Zr3AgAl3Si2 (space group #189) / HSE12s+SOC / volume: 17.3 Å3/atom